α-cristobalite SiO2(101) with 4.9 single silanols per nm², Si atom (in C2H6ClSi; bonded to 2 C and Cl, and to O of the surface) of the adsorbed product of the step O-H* + SiMe3Cl → O-SiMe2Cl* + CH4, coverage 0.61 per nm² by r2SCAN on r2SCAN+rVV10 geometries (remark: the product may have lower forms) => ground-state partial charge on Si from Bader analysis 2.92 e, Bader charge on Si in the core-hole state, including the charge of the hole 2.29 e, screening electrons gained by the adsorbate with the core hole (Bader count, which overstates charge transfer) 0.21
pristine p(2×2)-reconstructed Si(100) with buckled dimers, surface Si atom (bonded to 3 Si, and to F of the adsorbate; 0.3 Å below the adsorbate-free surface's top heavy atom; one of 2 alike) beside reacted XeF2 (split into Xe (with no bond to the surface) and 2 × F (on Si)), coverage 0.85 per nm² by r2SCAN on r2SCAN+rVV10 geometries (remark: other products may be lower) => ground-state partial charge on Si from Bader analysis 0.85 e, Bader charge on Si in the core-hole state, including the charge of the hole -0.24 e, highest minus lowest initial-state Si 2p3/2 core-level shift (CLS) among like atoms 0.28 eV
beta-Si3N4 (P63/m), C on N's site next to Ge on Si's site, charge -1, on the N site with 3 Si at 1.73 to 1.74 Å by r²SCAN => Bader charge of one Si atom 2.2 Å from the defect center 3.05 e, Bader charge of one Si atom 2.3 Å from the defect center 3.06 e, average partial charge from Bader analysis of 2 nitrogen atoms 2.3 Å away from the defect center -2.14 e, Bader charge of one N atom 2.4 Å from the defect center -2.13 e, average partial charge from Bader analysis of 3 nitrogen atoms 3.0 Å away from the defect center -2.34 e, Bader charge of one Si atom 3.2 Å from the defect center 3.11 e
4H-SiC, P_C-V_C associate, 4H polytype, charge +1, on the C site with 4 Si at 1.89 Å and the C site with 4 Si at 1.88 to 1.90 Å, atom: Si with 2 C at 1.87 Å, 1 P at 2.25 Å and 1 Si at 2.49 Å, 1.7 Å from the defect by r²SCAN => ground-state q_Bader(Si) 1.72 e, shift in the QTAIM atomic charge of Si from its value in the defect-free crystal -1.01 e